{"compound": "amorphous InGaZnO4", "system": "O atom (bonded to 2 In and 1 Ga; to 2 In, 1 Ga and 1 Zn without the defect; 2.83 Å from the defect) at an O vacancy (charge 0; the missing O was bonded to 1 In, 1 Ga and 2 Zn; nearest metals In at 1.7 Å, Ga at 1.7 Å, Zn at 2.4 Å, Zn at 2.8 Å and In at 3.6 Å)", "method": "r2SCAN meta-GGA", "remark": "not checked against measurements; a learned potential made the glass; with the core hole its sign may differ", "initial-state O 1s binding energy relative to the average for oxygen in the defect-free film [eV]": -0.47, "ΔE_B(O 1s, initial state) with respect to the same site in the defect-free cell [eV]": -0.33}